Computed values

According to DFT (PBEsol), GaAl6P7 (R3m) has a hole effective mass (harmonic mean over directions) of 0.347 m₀.
At the r2SCAN meta-GGA level, Ga2AlN3 (P-3m1) (at 8 GPa) (remark: doubtful) shows a hole effective mass (harmonic mean over directions) of 0.729 m₀.
According to DFT-LDA, BiMnS3 (C2/m) (+0.75% equibiaxial strain in (010)) (remark: doubtful) has a hole effective mass (harmonic mean over directions) of 0.675 m₀.
According to DFT (PBEsol), LiO3Cl (Pnma) (remark: doubtful) has a hole effective mass (harmonic mean over directions) of 2.350 m₀.
At the r2SCAN meta-GGA level, ordered Cd0.5Hg0.5S (Cm) (-0.5% axial strain in the [100] direction) shows a hole effective mass (harmonic mean over directions) of 0.235 m₀, a ΔE vs. the undeformed cell of 0.110 meV/atom and a uniaxial stress (tension positive) of -0.227 GPa.
At the r2SCAN meta-GGA level, LaFe3B4O12 (R32) (+0.75% biaxial strain in the (0001) plane) (remark: not the ground state; doubtful) shows a hole effective mass (harmonic mean over directions) of 2.513 m₀.
According to DFT (PBEsol), Cd3ZnS3Se (Ima2) has a hole effective mass (harmonic mean over directions) of 0.278 m₀ and an energy difference ΔE with respect to the R3m ordered configuration of 0.946 meV/atom.
At the DFT-LDA level, ordered Hf0.5Zr0.5O2 (P21/m) (+0.5% axial strain in the [100] direction) (remark: doubtful) shows a hole effective mass (harmonic mean over directions) of 1.191 m₀.
According to DFT (PBE), B3N2P (Imm2) (+0.8% axial strain in the [100] direction) (remark: doubtful) has a hole effective mass (harmonic mean over directions) of 0.381 m₀.
According to GFN1-xTB (tight binding), a two-dimensional crystal of ZrSSe (biaxial in-plane strain ε = +0.5%) has a hole effective mass (harmonic mean over directions) of 0.496 m₀, a ΔE vs. the undeformed cell of 0.427 meV/atom and an average in-plane stress (tensile positive) of 0.319 N/m.
According to rev-vdW-DF2, SnGe3SSe3 (Pm) (at p = 4 GPa) (remark: doubtful: the gap is so narrow that the bands may be inverted) has a hole effective mass (harmonic mean over directions) of 0.241 m₀.
According to DFT (PBEsol), SnO2 (P3221) (remark: doubtful) has a hole effective mass (harmonic mean over directions) of 6.994 m₀.